Simulation summary

Q: What does MS0 give for SiCN2 [Pmn21]?
A: The hole mass (harmonic mean over directions) is 0.631 m_e and the energy of mixing from CN and SiN in the Pnnm structure is 260.2 meV/atom.

Task: estimate the mTASK result for trigonal Zn3Cd2HgTe6 [P3m1].
Answer: hole mass (harmonic mean over directions) 0.267 m_e

Q: What does rVV10 give for monoclinic BiInSe [P21/m]?
A: The hole mass (harmonic mean over directions) is 0.379 m_e, the shear modulus (Hill average) is 7.40 GPa, the Young's modulus (Hill average) is 19.64 GPa and the Poisson's ratio (Hill average) is 0.328.

Q: What does r2SCAN+D3(BJ) give for Ba3As2Bi [P-62m]?
A: The hole mass (harmonic mean over directions) is 0.679 m_e.

Task: estimate the OFR2 result for hexagonal CuMgP [P63mc].
Answer: hole mass (harmonic mean over directions) 0.262 m_e and energy relative to the F-43m structure -19.60 meV/atom

Task: estimate the r2SCAN+D3(BJ)-ATM result for monoclinic ordered BeZnSe0.5S1.5 [Cm].
Answer: hole mass (harmonic mean over directions) 0.431 m_e

Task: estimate the r²SCAN result for tetragonal AlZn2CuS4 [I-42m].
Answer: hole mass (harmonic mean over directions) 0.779 m_e

Q: What does LDA give for tetragonal BaCsBr3 [I4/mcm] (remark: doubtful)?
A: The hole mass (harmonic mean over directions) is 1.685 m_e.

Q: What does PBEsol give for tetragonal VCu2NaSe4 [P-42m] (remark: doubtful)?
A: The hole mass (harmonic mean over directions) is 0.655 m_e.

Task: estimate the PBEsol result for tetragonal TlNa2SbSe4 [I-42m] (remark: doubtful).
Answer: hole mass (harmonic mean over directions) 0.972 m_e

Q: What does TASK give for trigonal Zn4Mg2S5Se [P3m1]?
A: The hole mass (harmonic mean over directions) is 0.525 m_e.

Q: What does mTASK give for Sn2HfSiO8 [C2/m]?
A: The hole mass (harmonic mean over directions) is 1.683 m_e.

Q: What does MS0 give for tetragonal Li5PSe [P4/mmm] (remark: doubtful)?
A: The hole mass (harmonic mean over directions) is 0.472 m_e.

Task: estimate the AM05+U result for monoclinic CdCuAgGeSe2S2 [C2].
Answer: hole mass (harmonic mean over directions) 0.190 m_e

Task: estimate the PBEsol result for monoclinic ordered Rb2Te0.5Se0.5S2 [Cm] (remark: doubtful: two programs disagree under PBEsol).
Answer: hole mass (harmonic mean over directions) 1.584 m_e

Q: What does PBEsol give for tetragonal CdSr2O3 [I4/mmm] (remark: doubtful)?
A: The hole mass (harmonic mean over directions) is 1.239 m_e.